Computed values

- amorphous gallium-zinc oxide (1:5 Ga:Zn), Ga atom (with a share of the trapped electrons; neighbours O at 1.86, 1.90 and 1.91 Å; nearest metal Zn at 2.40 Å; 1.45 Å from the defect) at an O vacancy (charge 0; the missing O was bonded to 1 Ga and 3 Zn; nearest metals Ga at 1.4 Å, Zn at 1.7 Å, Zn at 2.0 Å, Zn at 2.3 Å and Zn at 3.4 Å): DFT (r2SCAN) (remark: a learned potential made the glass) increase in s-electron count within the atomic sphere relative to the same atom without the defect 0.08